DFT results

Compound, Symmetry, Case, Method, Remark, Result
K4NaAt5, R-3m, "(11-20) surface, 5.0 Å film", HSE06, -, surface formation energy 0.13 J/m2
Bi₂Pd₄InSb, #44, -, r2SCAN+SOC, doubtful: it includes the strain energy of another functional's geometry, mixing energy relative to InPd₄Sb₃ and InPd₄Bi₃ in the Imm2 structure -1.030 meV atom⁻¹
NbWS3Se, P3m1, "neutral S vacancy (site 1 of 6), 48-atom cell", r2SCAN+rVV10, -, average DOS within approximately ±0.4 eV of the Fermi level 0.393 states/eV per atom
W₅GeSi₉, #107, "point defect Nb_W (site 1 of 5), 20% Nb substitution", r²SCAN, -, average DOS within approximately ±0.4 eV of the Fermi level 0.174 states/eV per atom
Hg₃S₂Se, #36, "(0 1 0) face, 10.9-Å-thick slab", r2SCAN+D4, -, ionization energy 5.66 eV
CrCl₂I, #63, -, r2SCAN+rVV10, not the ground state, net magnetization 0.75 Bohr magnetons per atom
2H-MoS₂, #194, "point defect Ge_Mo, 1 in every 8 substituted", rVV10, -, calculated maximum gap around the Fermi energy 0.387 eV; calculated E_gap (HOMO-LUMO) 0.000 eV
Ca2Ga7Ge, P-4m2, "neutral Ga vacancy (site 2 of 5), 30-atom cell", PBEsol, -, average DOS within approximately ±0.4 eV of the Fermi level 0.296 states/eV per atom
WMoBa₂O₆, #225, -, WC, -, net magnetization 0.12 Bohr magnetons per atom
LaLi₃At₆, #5, "point defect v_Li× (site 3 of 3), cell size N_atoms = 30", r²SCAN, -, "avg. 1NN radial relaxation around the defect (+ outward, − inward) 0.076 Å; displacement d_max of the most displaced host atom 0.130 Å"
Cd₃PbS₄, #8, -, r²SCAN, -, a-axis lattice constant 14.89 Å; b-axis lattice constant 4.267 Å; unit cell dimension c 6.892 Å
La₃Te₂S, #164, -, SevenNet-0 (machine-learned potential), -, bulk modulus K 59 GPa